Computed values

YAgGe$_{2}$ (P4/mmm) / r²SCAN / NN Ag–Ge separation 3.01 Å / NN Y–Ge separation 3.01 Å